Simulation summary

Q: What does DD-r2SCAN give for a pair made of substitutional Sn on the Hf site and an O-site vacancy in monoclinic hafnium oxide (#14) (O site surrounded by 3 Hf atoms averaging 2.08 Å away, m_tot(q = +1) = 1 μB, m_tot(q = 0) = 0 μB) (remark: one charge is never the lowest (negative U); such barriers missed their lab check, and real ones can be far lower)?
A: The classical electron-capture energy barrier from the crossing of the configuration-coordinate curves, initial charge +1 is 0.99 eV and the Marcus electron-capture barrier, q = +1 is 0.64 eV.

Q: What does HSE06 hybrid DFT give for an interstitial W atom in gallium nitride (total magnetic moment 1 μB for q = +5 and 0 μB for q = +4) (remark: an unsure charge correction; from an extrapolated curve; such barriers missed their lab check, and real ones can be far lower)?
A: The classical electron-capture energy barrier from the crossing of the configuration-coordinate curves, initial charge +5 is 2.37 eV.

Q: What does r2SCAN meta-GGA give for an interstitial Ir atom in quartz (silica) (#154) (μ_tot(q = +2) = 1 μB, μ_tot(q = +1) = 2 μB, q = +1 in a metastable atomic configuration) (remark: a lower electronic state was found; from an extrapolated curve; such barriers missed their lab check, and real ones can be far lower)?
A: The classical electron-capture energy barrier from the crossing of the configuration-coordinate curves, initial charge +2 is 2.40 eV.

Task: estimate the r2SCAN meta-GGA result for substitutional Co on the Ga site in IGZO (#10) (cation-ordered structure, total magnetic moment 4 μB for q = 0 and 3 μB for q = -1) (remark: such barriers missed their lab check, and real ones can be far lower).
Answer: classical electron-capture energy barrier from the crossing of the configuration-coordinate curves, initial charge 0 0.11 eV, Marcus electron-capture barrier, q = 0 0.10 eV and Marcus-theory energy barrier to hole capture, initial charge -1 0.16 eV